Crystal; Symmetry; Functional; Remark; Result
VO(PO4); P4/n; r²SCAN+rVV10; -; bulk modulus B 50 GPa
TiPd3Si3; P-62m; r²SCAN; the magnetic order is undecided; "highest magnetic moment on any atom 0.28 μ_B; magnetic polarization J 0.04 T; unsigned degree of spin polarisation at EF 0.00 %; energy gain of the FM state over the most stable alternative spin configuration 0.0 meV per magnetic atom"
In7Si2; P21/m; r²SCAN; -; magnetic moment per atom 0.0 μ_B/atom
SrFeSi2O6; P21/c; r²SCAN+U; -; "mass density 4.15 g/cm^3; E_compound − E_competing phases -3 meV/atom"
GaV3Mo16S32; P-43m; r²SCAN; -; volume per atom 18 Å³/atom
NbP2 (niobium diphosphide); C2/m; r²SCAN; -; ΔHf -0.8 eV/atom
NbPdS3; P2/m; r²SCAN+rVV10; -; ΔHf -0.9 eV/atom
Hf2TaC2N; P-3m1; r²SCAN; -; magnetic moment per atom 0.0 μ_B/atom